Simulation summary

## amorphous 43.9B₂O₃-48.5SiO₂-7.6P₂O₅ (mol%)
r²SCAN with HSE06's shift results
remark: a learned potential made the glass
calculated optical band gap Eg from the Tauc plot: 7.767 eV
n(633 nm): 1.482

## amorphous 69.8SiO₂-18.3B₂O₃-11.8TiO₂ (mol%)
r²SCAN with HSE06's shift results
remark: a learned potential made the glass
calculated optical band gap Eg from the Tauc plot: 5.364 eV
n(633 nm): 1.501

## amorphous 70SnO₂-19WO₃-11ZnO (mol%)
r²SCAN with HSE06's shift results
remark: a learned potential made the glass
calculated optical band gap Eg from the Tauc plot: 3.261 eV
n(633 nm): 2.085

## amorphous Al40Zr36Ta24 oxide
r²SCAN with HSE06's shift results
remark: a learned potential made the glass
calculated optical band gap Eg from the Tauc plot: 4.949 eV
n(633 nm): 2.003

## amorphous As34Ge29S37
r²SCAN with HSE06's shift results
remark: a learned potential made the glass; this method failed a lab check: Tauc gap, between like materials
calculated optical band gap Eg from the Tauc plot: 1.396 eV

## a-Ge₂₅Se₃₈Te₃₇
r²SCAN with HSE06's shift results
remark: a learned potential made the glass; this method failed a lab check: Tauc gap, between like materials
calculated optical band gap Eg from the Tauc plot: 1.008 eV

## amorphous 86.9Ta₂O₅-13.1HfO₂ (mol%)
r²SCAN with HSE06's shift results
remark: a learned potential made the glass
calculated optical band gap Eg from the Tauc plot: 4.694 eV
n(633 nm): 2.121

## amorphous 62.8SnO₂-30.9HfO₂-6.4In₂O₃ (mol%)
r²SCAN with HSE06's shift results
remark: a learned potential made the glass
calculated optical band gap Eg from the Tauc plot: 2.924 eV
n(633 nm): 2.074

## amorphous 77.5HfO₂-9.6Y₂O₃-10.1SiO₂-2.8Al₂O₃ (mol%)
r²SCAN with HSE06's shift results
remark: a learned potential made the glass
calculated optical band gap Eg from the Tauc plot: 5.618 eV
n(633 nm): 2.017

## amorphous Ge31Sb18Te34Se17
r²SCAN with HSE06's shift results
remark: a learned potential made the glass; this method failed a lab check: Tauc gap, between like materials
calculated optical band gap Eg from the Tauc plot: 0.403 eV

## a-Zr₀.₆₇Hf₀.₃₃O₁.₀₄₂N₀.₆₃₉
r²SCAN with HSE06's shift results
remark: a learned potential made the glass
calculated optical band gap Eg from the Tauc plot: 3.198 eV
n(633 nm): 2.468

## a-P₁₅Se₅₅Te₃₀
r²SCAN with HSE06's shift results
remark: a learned potential made the glass; this method failed a lab check: Tauc gap, between like materials
calculated optical band gap Eg from the Tauc plot: 1.031 eV